When orthorhombic MnCo3O6 (Cmmm, No. 65) is calculated with PBE+U, the largest atomic spin magnetic moment is 3.970 μB.

When MnSnCl6 (R3) is calculated with DFT-LDA, the largest atomic spin magnetic moment is 4.339 μB.